Crystal  System  Method  Remark  Result
AlN(10-10) with adsorbed NH2 (one per top Al) and H (one per top N)  reaction N-AlMe2* + NH3 → N-AlMe(NH2)* + CH4 (co-reactant's ligand exchange; following N-H* + AlMe3 → N-AlMe2* + CH4; the grafted Al is bonded to one N and one NH2 of the surface), slab model with a 0.93 nm² lateral cell  r2SCAN+rVV10  -  length of the newly formed Al-N bond in the product 1.80 angstrom
OH-terminated amorphous Al2O3 (7.2 OH nm⁻²)  reaction OH* + BuNH2 → C4H10N* + H2O (BuNH2 = butylamine), 1.11 nm² of surface per supercell  r2SCAN+rVV10  one patch of a glass that a learned potential made; the slab has a lower form  Al–N bond length of the newly formed bond in the product 1.81 angstrom
amorphous Si3N4 with 4.3×10¹⁴ cm⁻² NH2 and 4.3×10¹⁴ cm⁻² NH  reaction N-H* + AlMe3 → N-AlMe2* + CH4 (AlMe3 = trimethylaluminium), 1.16 nm² of surface per supercell  r2SCAN+rVV10  its edge-sharing tetrahedra may be unusually reactive; one patch of a glass that a learned potential made; the slab has a lower form  Al–N bond length of the newly formed bond in the product 1.78 angstrom
Si(100)-2×1 saturated with coadsorbed NH2 and H (one pair per dimer, all NH2 on one side of the row)  reaction N-H* + AlMe3 → N-AlMe2* + CH4 (first ligand exchange), simulation box cross-sectional area: 1.18 nm2  r2SCAN+rVV10  -  new Al-N bond length in the product 1.79 angstrom